First-principles data

Crystal & Space group & Method & Volume per atom [A^3/atom] \\
\hline
Al2PAs & #166 & GGA-PBE & 17.7 \\